DFT results

Calculations on Al4Au4Nb3V in C2/m with r2SCAN yield a mean atomic volume of 16.5 Å³/atom.
With HSE06, we obtain for ordered Sc0.25Al0.75N in Amm2 ((010) plane strained biaxially by +1%) a computed energy gap of 4.14 eV.
With PBEsol+SOC, we obtain for AlNaSe2 in P-3m1 a computed energy gap of 1.80 eV.
Calculations on Au3La4Zn in P4/mmm (at p = 8 GPa) with HSE06 (remark: without LO-TO splitting) yield a top zone-centre optical mode of 143 cm-1.
Calculations on Au2Sn2Sr in P21/m with BEEF-vdW yield a ΔE_f of -0.51 eV per atom.
Calculations on CaZn2Ga2N4 in Cm with PET-OMat-S (machine-learned potential) yield a B_0 of 119 GPa.
With SCAN+rVV10, we obtain for NbSe2Te2W in P3m1 a mean atomic volume of 23.7 Å³/atom.
With PET-OMAD-S (machine-learned potential), we obtain for Au2SbSc in P4/mmm an elastic modulus C44 of 31.63 GPa, a Voigt-Reuss-Hill Poisson ratio ν_VRH of 0.388, an aggregate compressional wave velocity V_P of 3.480 km/s, a v_t (polycrystal) of 1.488 km/s and an elastic Debye temperature θ_D of 187.2 K.